Q: What does r2SCAN+rVV10 give for a surface Co atom (bonded to 7 Si, and to Cl of the adsorbate; 0.4 Å below the adsorbate-free surface's top heavy atom) beside intact adsorbed WOCl4 on clean Si-Co-Si trilayer-terminated CoSi2(111) (coverage 0.91 × 10¹⁴ cm⁻²) (remark: partly dissociated, with a bond stretched by over 18%; at best metastable, as a reacted form is lower)?
A: The shortest bond length Co-Si is 2.31 Å, the longest bond length Co-Si is 2.44 Å and the bond length Co-Cl (to the adsorbate) is 2.34 Å.